Task: estimate the r2SCAN+rVV10 result for non-centrosymmetric orthorhombic Pca21 HfO2 with S on 3.12% of the anion positions (unclamped Hf32O62S2 supercell, homogeneous polarization inversion that interconverts the polar and nonpolar layers) (remark: this method missed its lab check; real films switch at far lower fields).
Answer: intrinsic coercive field for forward switching, from the steepest slope of the energy path 16.2 MV/cm and intrinsic coercive field from max. dE/dP along the path, backward switching 14.9 MV/cm